DFT results

crystal, symmetry, system, lab value, functional, ΔHf [eV atom⁻¹]
BaIn2SiS6, Cc, -, -, r2SCAN+rVV10, -1.13
V2O5, Ima2, -, "V2O5 (orthorhombic, Pmmn): formation enthalpy -1551 kJ/mol (298 K)", r2SCAN+rVV10, -2.42
Ba₂NiO₃ (barium nickel oxide), #63, -, -, PBE+U, -2.22
Cu₃Co₄MnO₁₂ (copper cobalt manganese oxide), #204, -, -, r²SCAN, -1.07
intermetallic Mn₂IrIn, #123, -, -, r²SCAN, -0.26
BaMnSi₂O₆, #4, -, -, r2SCAN+U, -2.95
Ca₄CoO₅ (calcium cobalt oxide), #166, -, -, r2SCAN+U, -2.85
Ca2AgO3, Immm, -, -, r²SCAN, -2.13
vacancy-ordered double perovskite Rb₂HfCl₆, -, -, -, r²SCAN, -2.30
Li₂BaGeS₄, #121, -, -, GGA-PBEsol, -1.30
Ba₂Sb (barium antimonide), #62, -, -, r2SCAN+rVV10, -1.10
PtZrS₂ (platinum zirconium sulfide), #156, -, -, r²SCAN, -1.10
CaMn₂N₂ (calcium manganese nitride), #119, -, -, r²SCAN, -0.80
double perovskite Cs₂BiAuBr₆, -, -, -, r²SCAN, -1.19
NaMgAlF6, I-4, -, -, r²SCAN, -3.68
Ag₂TiF₈ (silver titanium fluoride), #1, -, -, r2SCAN+U, -2.33
SrB₂O₃F₂, #14, -, -, r²SCAN, -3.19
intermetallic Fe₂RhAl₂, #65, -, -, r²SCAN, -0.54
NaZn₂InS₄ (sodium zinc indium sulfide), #166, -, -, r2SCAN+rVV10, -1.02
intermetallic RhSn₄, #152, -, -, r²SCAN, -0.22
MnFeB (manganese iron boride), #69, treated as non-magnetic, -, r²SCAN, 0.01
NiCuZn2, Fm-3m, -, -, r²SCAN, -0.17
YCuSi, P-62m, -, -, GGA-PBE, -0.62
Rb₂CuVSe₄ (rubidium copper vanadium selenide), #70, -, -, GGA-PBE, -0.91